When oxygen interstitial close to the amorphous HfO2/amorphous SiO2 interface (0.7 Å into the amorphous SiO2 from interface 2, bonded to 1 Hf + 1 Si at charge 0, bonded to 2 Hf + 1 Si at charge -2, Fermi level at the VBM of amorphous HfO2, against O2 molecules) is calculated with r2SCAN (remark: one site in one model; its depth differs with its charge; not checked against measurements), the E_f (q = -1) is 1.56 eV and the E_f (q = -2) is 2.49 eV.

When the gas-phase protolysis Ir(acac)(CO)2 + H2O2 → Ir(OOH)(CO)2 + Hacac (Hacac: acetylacetone (enol), acac: acetylacetonate) is calculated with PBE0-D3(BJ)//ωB97X-D3(BJ) (remark: the same calculation in ωB97M-V missed its lab check on transition metals' reaction enthalpies), the heat of reaction ΔH at 298 K is 100.7 kJ mol⁻¹.

When a stack of α-In2Se3 (fourfold side down), α-In2Se3 (fourfold side up) and α-In2Se3 (fourfold side down) (bottom to top) in AbBcA CaBbC AbBcA stacking (atomic planes listed from the bottom, A/B/C for anions and a/b/c for cations) is calculated with rev-vdW-DF2 with spin-orbit coupling (remark: not checked against measurements), the ⟨φ⟩_2 − ⟨φ⟩_1 (layer averages of the electrostatic potential at the atoms, numbered from the lowest layer) is 5.1 mV and the ⟨φ⟩_3 − ⟨φ⟩_2 (layer averages of the electrostatic potential at the atoms, numbered from the lowest layer) is -14.9 mV.

We ran HISS on interstitial O in amorphous InGaZnO4 (cooled at 270 K/ps) (at a site where it rests at charge 0 as a peroxide ion, with O bonded to Ga at 1.98 Å, Ga at 2.12 Å, and O bonded to In at 2.09 Å, In at 2.22 Å, Fermi level at the conduction band minimum, against ½O2) (remark: a learned potential made the glass; not checked against measurements, and a related check on crystals missed; a single hole may be bound too weakly; one site in one model; a lower form of another sort isn't counted) and found that its E_f (q = -1) is -0.23 eV.

We ran HSE06 on r2SCAN geometries on an O atom (bonded to 1 In, 1 Ga and 1 Zn; 3.00 Å from the defect) at interstitial H (charge +1; as a hydroxyl; nearest metals Ga at 2.4 Å, In at 2.7 Å, In at 2.7 Å, Ga at 2.9 Å and Ga at 3.1 Å) in amorphous InGaZnO_x (In/Ga/Zn molar ratio 4/1/1) (remark: such values missed their lab check; a learned potential made the glass) and found that its C_Q(¹⁷O) is 5.65 MHz.

When a surface O atom (bonded to 3 Zr; 1.7 Å below the surface's top heavy atom; one of 6 alike) of hydroxylated monoclinic ZrO2(-111) slab carrying 2.3 terminal OH groups, 2.3 bridging OH groups and 2.3 H2O molecules per square nanometer of surface is calculated with r2SCAN ΔSCF on r2SCAN+rVV10 geometries (remark: its lab check passed, but had no case like this), the EB(O 1s) (E_vac = 0, calibrated to one experimental line) is 534.25 eV, the ΔEB(O 1s) relative to the substrate line is -0.26 eV, the ΔBE_initial(O 1s) vs. substrate peak is -0.34 eV and the final-state contribution to the O 1s core-level shift relative to the substrate peak is 0.08 eV.

When gaseous BH(OtBu)⁺ (singlet, cation of: (tert-butoxo)hydridoboron) is calculated with ωB97X-D3(BJ), the zero-point vibrational energy (ZPVE) is 3.748 eV.

When an O interstitial defect (O_i) in β-Si3N4 (charge +1, spin 1/2, about C1 symmetry, nucleus: N with 3 Si at 1.70 to 1.75 Å, 3.29 Å from the atom with the most spin) is calculated with HSE06, the site-projected net spin of p character (PAW sphere) is 0.013 electrons.

When a surface Co atom (bonded to 7 Si, and to C of the adsorbate; 0.3 Å below the adsorbate-free surface's top heavy atom) beside reacted Mo(CO)6 (split into C5MoO5 (on Co and Si) and CO (on Co)) on CoSi2(111) (bare, Si-Co-Si termination) (coverage = 0.91/nm2) is calculated with RPBE ΔSCF on r2SCAN+rVV10 geometries (remark: its lab check passed, but had no case like this; other products may be lower), the ΔEB(Co 2p3/2) relative to the substrate line is 0.50 eV.

When interstitial C in monoclinic HfO2 (P21/c) (net spin 0 μB at charge +2 and 1 μB at charge +1) is calculated with HSE06 (remark: the host also self-traps holes; such energies were too low in their lab check), the Eem for hole capture at q = +1 (vertical, if radiative) is 1.90 eV and the vertical optical ionization energy, hole to the valence band, initial charge state +2 is 4.93 eV.

We ran HSE06 (partly with r2SCAN force constants) + T-matrix and Boltzmann transport on a Mo substitutional on Ga (Mo_Ga) in corundum-type Ga2O3 (q = +3, defect density 1×10²⁰ cm⁻³, without phonon-carrier scattering, orientational average) (remark: the same calculation in r2SCAN missed its lab check on dopants that give free carriers; the defect's scattering is probably a little low; the change in the bonds probably reaches beyond the atoms calculated) and found that its decrease in the lattice contribution to the thermal conductivity at 300 K is 17 % and its increase in inverse thermal conductivity at 300 K is 14 m K/kW.

When an In atom (neighbours O at 2.01, 2.11, 2.11, 2.14 and 2.24 Å; nearest metal Zn at 3.17 Å; 2.41 Å from the defect) at interstitial H (charge +1; as a hydroxyl; nearest metals In at 2.4 Å, Ga at 2.5 Å, Ga at 2.6 Å, Ga at 2.8 Å and Ga at 3.0 Å) in amorphous InGaZnO_x (In/Ga/Zn molar ratio 1/4/1) is calculated with r2SCAN ΔSCF (remark: not checked against measurements; a learned potential made the glass; without the cell's charged background, about 0.2 eV higher per unit of positive charge), the XPS chemical shift ΔEb of the In 3d level relative to its mean in the defect-free film is 0.25 eV.

We ran PBE0-D3(BJ)/SMD//B3LYP-D4 on the reaction in which HO2⁻ in water oxidizes the silicon–silicon bond of the Si model cluster Si(OH)3-SiH3 (with 2 extra water molecules treated explicitly, 1 mol L⁻¹ etchant, oxidation via a multistep mechanism) (remark: this method missed its lab check) and found that its relative Gibbs energy of the pre-reactive complex (25 °C, separated reactants as zero) is -12.4 kJ mol⁻¹, its free energy of the Si–O bond-forming transition state TS1 relative to the isolated reactants at 25 °C is 18.6 kJ mol⁻¹, its ΔGIM relative to the sum of the isolated reactants (adduct intermediate, T = 25 °C) is 8.5 kJ mol⁻¹, its ΔG(25 °C) for separated reactants → TS2 (Si–Si and O–O cleavage with Si–O formation and H transfer) is 16.0 kJ mol⁻¹ and its ΔGPC relative to isolated reactants (T = 25 °C) is -532.1 kJ mol⁻¹.

When the decomposition of surface-bound H2 to 2 surface-bound hydrogen atoms on the Ir(211) facet is calculated with harmonic transition-state theory on rev-vdW-DF2 (remark: this method missed its lab check on barriers; it probably has a faster way to split; the saddle is mainly another motion than the bond's breaking), the log10 kf(200 °C) in s⁻¹ is 10.3, the log10 kf(300 °C) in s⁻¹ is 10.5, the log10 kf(400 °C) in s⁻¹ is 10.6, the log10 of the reverse rate constant in s⁻¹ at 300 °C, per site at unit coverages is 0.6 and the log10 of the reaction probability per incident gas molecule at 300 °C is -1.1.

We ran PBEsol on rescaled r2SCAN geometries on a freestanding nanowire (growth direction [0001], diameter 0.96 nm) of Pd2Si (P-62m, hexagonal) (Pd12Si6 per period, 18 atoms in total) (remark: this method missed its lab check on elements' work functions) and found that its work function is 4.57 eV.

We ran r2SCAN+rVV10 on cation-deficient wurtzite Zn0.67Mg0.33O with 4.17% of cation sites vacant to compensate Y on 8.33% of cation sites (zero stress, one Zn26Mg16Y4O48 special quasirandom structure (SQS)) and found that its volume per cation site is 23.85 Å^3, its c-to-a ratio is 1.582 and its average internal structural parameter u is 0.3840.